Calculated properties

At the r²SCAN+rVV10 level, a (100)-oriented CuScSe2 surface (space group I-42d, #122) shows a surface energy σ of 0.5 J/m2.
At the r2SCAN level, a (02-21)-oriented barium zincate surface (space group P3121, #152) shows a surface energy σ of 0.9 J/m2.
At the r2SCAN level, a (10-1)-oriented Ta2O3(TeO3)2 surface (space group P21/c, #14) (remark: perhaps lowered by a distortion) shows a surface energy σ of 0.9 J/m2.
At the r2SCAN level, a (031)-oriented dicesium disulfide surface (space group Immm, #71) shows a surface energy σ of 0.1 J/m2.
At the r2SCAN level, the (121) surface of ZnIn2SnP4 (space group I-4) shows a surface energy σ of 0.8 J/m2.
At the r²SCAN+rVV10 level, the (111) surface of PH4Br (space group P4/nmm) shows a surface energy σ of 0.3 J/m2.
At the r2SCAN level, a (10-14)-oriented CaZrN2 surface (space group R-3m, #166) shows a surface energy σ of 1.1 J/m2.
According to r2SCAN, a (01-15)-oriented NiRh4Si2 surface (space group R-3m, #166) has a surface energy σ of 2.0 J/m2.
According to r²SCAN+rVV10, a (213)-oriented Ag2ZnSnTe4 surface (space group I-4, #82) (remark: may be polar) has a surface energy σ of 0.5 J/m2.
According to r2SCAN, a (001)-oriented Fe3GaAl2 surface (space group P4/mmm, #123) has a surface energy σ of 1.9 J/m2.
At the r2SCAN level, a (210)-oriented ScNiSn surface (space group Pnma, #62) (no spin) shows a surface energy σ of 1.3 J/m2.
According to r2SCAN, a (01-15)-oriented Hf6Zn7 surface (space group R-3m, #166) has a surface energy σ of 1.9 J/m2.